1. Ti3Cr2Si3 [P63/mcm, #193], neutral Si vacancy (VSi), supercell size: 32 atoms: DFT-r2SCAN average nearest-neighbor outward relaxation at the defect site -0.050 Å, maximum atomic displacement in the host lattice 0.621 Å
2. Ti7Bi [I4/mmm, #139], neutral Ti vacancy (VTi) (next to 2 Bi and 10 Ti), supercell size: 32 atoms: DFT-r2SCAN average nearest-neighbor outward relaxation at the defect site 0.018 Å, maximum atomic displacement in the host lattice 0.158 Å
3. Hf2Zr2N3 [P-1, #2], neutral Zr vacancy (VZr), supercell size: 28 atoms: DFT-r2SCAN average nearest-neighbor outward relaxation at the defect site 0.077 Å, maximum atomic displacement in the host lattice 0.105 Å
4. LiCaSb [Pnma, #62], neutral Li vacancy (VLi), supercell size: 24 atoms: DFT-r2SCAN average nearest-neighbor outward relaxation at the defect site 0.038 Å, maximum atomic displacement in the host lattice 0.227 Å
5. In5As2Sb3 [C2/m, #12], neutral Sb-on-In antisite defect (SbIn) (site 1 of 3), supercell size: 30 atoms: DFT-PBEsol average nearest-neighbor outward relaxation at the defect site 0.006 Å, maximum atomic displacement in the host lattice 0.058 Å
6. HgZn2SeTe2 [I-4m2], neutral Te vacancy, 30-atom cell: DFT-PBEsol average nearest-neighbor outward relaxation at the defect site -0.244 Å, maximum atomic displacement in the host lattice 0.956 Å
7. Cs2SnHg2Te4 [P-1, #2], neutral Hg vacancy (VHg), supercell size: 36 atoms: DFT-PBEsol average nearest-neighbor outward relaxation at the defect site 0.022 Å
8. Mg6LaSc [P4/mmm], neutral Mg vacancy (next to 2 La, 10 Mg and 2 Sc), 32-atom cell: DFT-r2SCAN average nearest-neighbor outward relaxation at the defect site -0.057 Å, maximum atomic displacement in the host lattice 0.468 Å
9. Sr2Rh3Zn [R-3m, #166], neutral Rh-on-Zn antisite defect (RhZn), supercell size: 24 atoms: DFT-r2SCAN average nearest-neighbor outward relaxation at the defect site 0.004 Å, maximum atomic displacement in the host lattice 0.038 Å
10. MgCuIn4 [I4/mcm, #140], neutral In vacancy (VIn), supercell size: 24 atoms: DFT-r2SCAN average nearest-neighbor outward relaxation at the defect site -0.041 Å, maximum atomic displacement in the host lattice 0.443 Å
11. ScCo2In [P4/mmm], neutral In-on-Sc antisite, 32-atom cell: DFT-r2SCAN average nearest-neighbor outward relaxation at the defect site 0.007 Å, maximum atomic displacement in the host lattice 0.036 Å
12. Ta4FePt [P4/mcc, #124], neutral Pt-on-Ta antisite defect (PtTa), supercell size: 24 atoms: DFT-r2SCAN average nearest-neighbor outward relaxation at the defect site -0.002 Å, maximum atomic displacement in the host lattice 0.115 Å
13. MnCu3Al4 [P4/mmm], neutral Cu vacancy (8-fold site), 32-atom cell: DFT-r2SCAN average nearest-neighbor outward relaxation at the defect site -0.092 Å, maximum atomic displacement in the host lattice 0.124 Å
14. Rb2CuF5 [P4/mmm, #123], neutral Cu vacancy (VCu), supercell size: 32 atoms: DFT-r2SCAN average nearest-neighbor outward relaxation at the defect site 0.995 Å, maximum atomic displacement in the host lattice 1.474 Å
15. La8SiSb5 [I-4, #82], neutral La vacancy (VLa) (3-fold site), supercell size: 28 atoms: DFT-r2SCAN average nearest-neighbor outward relaxation at the defect site 0.183 Å, maximum atomic displacement in the host lattice 0.364 Å
16. Hf4NiGe [I422, #97], neutral Ge-on-Ni antisite defect (GeNi), supercell size: 24 atoms: DFT-r2SCAN average nearest-neighbor outward relaxation at the defect site 0.032 Å, maximum atomic displacement in the host lattice 0.086 Å